DFT results

| compound | case | theory | remark | result |
|---|---|---|---|---|
| the reaction SiClI* → SiI* + Cl* on Si/Ti-terminated C54-TiSi2(131) (axes a < b < c) | - | harmonic transition-state theory on r2SCAN+rVV10//rev-vdW-DF2 | the same calculation in rev-vdW-DF2 missed its lab check on barriers; no saddle was found on the path | decadic logarithm of the forward rate coefficient in s⁻¹ at 200 °C 13.0; decadic logarithm of the forward rate coefficient in s⁻¹ at 300 °C 13.0; decadic logarithm of the forward rate coefficient in s⁻¹ at 400 °C 13.1; 300 °C reverse rate constant per site at unit coverages, log10(k/s⁻¹) 8.2 |
| bare Ir(111) | surface Ir atom (bonded to 9 Ir, and to C of the adsorbate; 0.2 Å above the adsorbate-free surface's top heavy atom) beside the adsorbed product of the step W(CO)6 → W(CO)5* + CO*, coverage 0.98 per nm² | r2SCAN ΔSCF on r2SCAN+rVV10 geometries | its lab check passed, but had no case like this; the product may have lower forms | Ir 4f7/2 binding energy (referenced to the Fermi level, calibrated to one measured line) 61.05 eV; EB(Ir 4f7/2) − EB(substrate Ir 4f7/2) 0.24 eV; Ir 4f7/2 CLS in the initial-state approximation, relative to the substrate peak -0.10 eV; final-state component of the Ir 4f7/2 CLS (referenced to the substrate line) 0.34 eV |